With r2SCAN meta-GGA, we obtain for orthorhombic VWMo (Fmm2) a density ρ of 12.26 g/cm3, a cohesive energy of 6.17 eV/atom and a DOS at the Fermi level of 0.52 per eV per atom.
Calculations on monoclinic ordered Rb0.5K0.5GeCl3 (Pc) with r2SCAN+rVV10 yield a density ρ of 2.74 g/cm3, an E_hull (compound itself excluded from the hull) of 19 meV/atom and a cohesive energy of 3.31 eV/atom.
Calculations on tetragonal V2P (P4/nmm) with DFT (PBE) yield a density ρ of 5.75 g/cm3, an E_hull (compound itself excluded from the hull) of 47 meV/atom, a cohesive energy of 5.51 eV/atom and a DOS at the Fermi level of 0.92 per eV per atom.
Calculations on cubic LiCu3ZrS4 (P-43m) with r2SCAN meta-GGA yield a density ρ of 3.96 g/cm3, an E_hull (compound itself excluded from the hull) of 56 meV/atom and a cohesive energy of 4.36 eV/atom.